DFT results

K2LiGaBi2 [Ibam, #72] was studied in r2SCAN+rVV10, where its E_form equals -0.50 eV/atom. GeSF2 [Cmc21, #36] was studied in r2SCAN+D4, where its E_form equals -1.72 eV/atom. Within DFT-r2SCAN, NaSrAs [P-62m, #189] is found to have an E_form of -1.07 eV/atom. Within DFT-r2SCAN, NaSr2SbO [P4/mmm, #123] is found to have an E_form of -1.79 eV/atom. Within DFT-r2SCAN, CdSc2Se4 [Fd-3m, #227] is found to have an E_form of -1.63 eV/atom. CdGeS3 [I-42d] was studied in DFT-r2SCAN, where its E_form equals -0.55 eV/atom. In the lab, K2O2 (Cmce) shows a formation enthalpy of -494.1 kJ/mol (298.15 K). potassium peroxide [P-62m, #189] was studied in r2SCAN+rVV10, where its E_form equals -1.21 eV/atom. ZrSiI [P4/nmm, #129] was studied in r2SCAN+rVV10, where its E_form equals -0.77 eV/atom. Within DFT-r2SCAN, MgSiAsP [I212121, #24] is found to have an E_form of -0.47 eV/atom. half-Heusler ScPtSb was studied in DFT-r2SCAN, where its E_form equals -1.31 eV/atom. Within DFT-r2SCAN, Sc2TiN3 [Immm, #71] is found to have an E_form of -2.09 eV/atom. Within optB86b-vdW, ordered TlSn0.5Ge0.5I3 [R3, #146] is found to have an E_form of -0.47 eV/atom.